First-principles data

Ir2Si (space group Fm-3m) by RPA@r2SCAN → formation energy -0.39 eV per atom
ordered Sc0.5In0.5WN3 (space group Pm) by DFT (PBEsol) (remark: doubtful) → electron effective mass 0.99 electron masses
beta′-AlNi2Ti by HSE06 hybrid DFT → density of states within about 0.2 eV of the Fermi level 0.625 states/eV per atom, mean Fermi velocity 3.843 10⁵ m/s
CsS2Sc (space group P6_3/mmc), at 1.5 GPa by DFT (PBEsol) → static dielectric constant 14.3
H6KNa4Rb (space group C2/m) by DFT (PBEsol) → transverse speed of sound in a polycrystal 2.678 km/s, elastic Debye temperature 339.4 K
AsCaMgPSr (space group Cmc2_1) by DFT (PBEsol) (remark: doubtful) → mean electronic relative permittivity 8.667, long-wavelength refractive index (mean over directions) 2.944
IrRu2Si3 (space group P4/mmm) by HSE06 hybrid DFT (remark: doubtful: it includes the strain energy of another functional's geometry) → formation energy -0.66 eV per atom
In7PbSn (space group P312) by r2SCAN meta-GGA → density of states within about 0.4 eV of the Fermi level 0.438 states/eV per atom, highest zone-centre vibration of the computed cell 101.5 cm⁻¹, energy of mixing from In7Sn2 and In7Pb2 in the P-31m structure 1.186 meV/atom
Zn4Si3GeN8 (space group P1) by PET-MAD-S 1.6 (machine-learned potential) → bulk modulus 196 GPa
AlGaInN3 (space group Cm) by SevenNet-0 (machine-learned potential) → formation energy -0.60 eV per atom
tricopper silicide (Cu3Si) (space group I4/mmm) by r2SCAN meta-GGA → resistivity from phonons at 300 K (in the basal plane) 5.417 μΩ cm, resistivity from phonons at 300 K (along c) 6.926 μΩ cm, electron-phonon coupling constant λ 0.261, electrons' mean free path at 300 K 16.56 nm; vs experiment: Cu3Si (phase not stated): resistivity = 53 μΩ cm (film, 293 K)
ordered Zr0.5Ti0.5S2Br1.5Cl0.5 (space group P1) by HSE06+D3(BJ) → bulk modulus 27 GPa
L10 iron platinum by HSE06 hybrid DFT (remark: without LO-TO splitting) → highest zone-center phonon 239 cm⁻¹
CuTa3 (space group Cmmm) by DFT-LDA (remark: without LO-TO splitting) → highest zone-center phonon 219 cm⁻¹
chalcopyrite magnesium germanium phosphide, +0.8% uniaxial strain along [001] by r2SCAN+D3(BJ) → volume 21.8 Å³ per atom
Si2TaZr (space group P2_1/m) by HSE06 hybrid DFT → density of states within about 0.2 eV of the Fermi level 0.364 states/eV per atom